Te [#221]; PET-MAD-S 1.6 (machine-learned potential) (remark: doubtful: it includes the strain energy of another functional's geometry); energy relative to the P3121 phase 17.71 meV per atom
zinc-blende HgSe [F-43m]; PBE (remark: doubtful: it includes the strain energy of another functional's geometry); energy relative to the P3121 phase -157.9 meV per atom
stishovite (O2Si); PBEsol (remark: doubtful: it includes the strain energy of another functional's geometry); energy relative to the P3121 phase 62.12 meV per atom
titanium oxide (TiO2) [#180]; PBE+U; energy relative to the P3121 phase -0.01 meV per atom
AlNO4 [#82]; PBEsol; energy relative to the P3121 phase -36.06 meV per atom
zinc-blende HgTe; PBE; energy relative to the P3121 phase -58.73 meV per atom
trigonal Se [P3221]; LDA; energy relative to the P3121 phase 0.00 meV per atom
α-cristobalite AlO4P; PW91 (remark: doubtful: it includes the strain energy of another functional's geometry); energy relative to the P3121 phase 5.12 meV per atom
α-quartz GeO2 [P3221]; r2SCAN+D3(BJ) (remark: doubtful: it includes the strain energy of another functional's geometry); energy relative to the P3121 phase 0.01 meV per atom
GaO4P [#82]; PBE; energy relative to the P3121 phase -11.25 meV per atom
BO4Sb [#181]; HSEsol (remark: doubtful: it includes the strain energy of another functional's geometry); energy relative to the P3121 phase 128.0 meV per atom
rutile-type BeF2; r2SCAN; energy relative to the P3121 phase 248.5 meV per atom